Computed values

When CaTiNiAs2 in I-4m2 is calculated with SCAN, the DOS near E_F (about ±0.2 eV) is 0.203 states/eV per atom. When Zr2GaC in R3m is calculated with RPA@r2SCAN, the E_form is -0.8 eV per atom. We ran optB86b-vdW on NbPdGa in P6_3/mmc and found that its cell volume per atom is 16 A^3/atom. When Al6N2P3As in P3m1 is calculated with DFT (r2SCAN), the cell volume per atom is 17 A^3/atom. We ran SevenNet-0 (machine-learned potential) on ordered Sn0.25Si0.375Ge0.375 in Pm (-1% uniaxial deformation along [001]) and found that its E_strained − E_unstrained is 0.424 meV per atom and its uniaxial stress σ (positive in tension) is -0.531 GPa. We ran DFT (PBEsol) on Sc3TaN4 in Cmmm and found that its K_0 is 249 GPa. When ZrMoCN in P31m is calculated with r2SCAN+SOC (remark: doubtful: it includes the strain energy of another functional's geometry), the E_form is -0.6 eV per atom. When MoRu3Cu2 in P4/mmm is calculated with DFT (PBEsol), the C33 is 264.1 GPa, the C44 is 161.3 GPa, the isotropically averaged Drude plasma energy is 6.236 eV, the free-carrier plasma energy in the ab plane is 6.933 eV, the Drude plasma energy ħω_p along the c axis is 4.531 eV and the ρ × λ (directional average) is 5.347 10⁻¹⁶ Ω m².